Calculated properties

Calculations on Cs3K8SbTe4 in I4/m with r2SCAN+rVV10 yield an E_f of -1.06 eV atom⁻¹.
Calculations on ordered TlMg3.5Hg3.5Cd8S16 in P-42m with HSEsol yield an E_f of -0.77 eV atom⁻¹.
Calculations on Ru7PtB16 in Imm2 with r2SCAN meta-GGA yield an E_f of -0.23 eV atom⁻¹.
Calculations on ScHf6N9 in C2/m with r2SCAN meta-GGA yield an E_f of -1.89 eV atom⁻¹.
Calculations on KMo2O4 in P-1 with r2SCAN meta-GGA yield an E_f of -2.08 eV atom⁻¹.
With r2SCAN meta-GGA, we obtain for Mg3P2 in P42/nmc an E_f of -0.80 eV atom⁻¹. Measurements on Mg3P2 (Ia-3) find a formation enthalpy of -464.42 kJ/mol (298 K).
Calculations on Mg14Ge17N32 in P1 with r2SCAN meta-GGA yield an E_f of -0.63 eV atom⁻¹.
With r2SCAN+rVV10, we obtain for Pt2Ga2Al in P-3m1 an E_f of -0.78 eV atom⁻¹.